## 3C-SiC (F-43m) with In on 3.7% of the C sites (1.8×10²¹ cm⁻³), periodic array of neutral dopants, at the undoped r2SCAN lattice, no spin-orbit coupling
LAK on r2SCAN geometries results
remark: not checked against measurements
calculated mean energy of the majority-spin In p level in the gap (above the valence band edge): 1.70 eV
calculated bottom of the majority-spin In p level in the gap (above the valence band edge): 0.84 eV
calculated top of the majority-spin In p level in the gap (above the valence band edge): 2.31 eV
filling of the majority-spin In p level in the gap: 99 %
share on In of the majority-spin In p level in the gap: 32 %

## 3C-SiC (F-43m) with In on 3.12% of the C sites (1.5×10²¹ cm⁻³), periodic array of neutral dopants, at the undoped r2SCAN lattice, no spin-orbit coupling
DFT (r2SCAN) results
remark: not checked against measurements
calculated mean energy of the majority-spin In p level in the gap (above the valence band edge): 1.50 eV
calculated bottom of the majority-spin In p level in the gap (above the valence band edge): 1.13 eV
calculated top of the majority-spin In p level in the gap (above the valence band edge): 1.79 eV
filling of the majority-spin In p level in the gap: 100 %
share on In of the majority-spin In p level in the gap: 31 %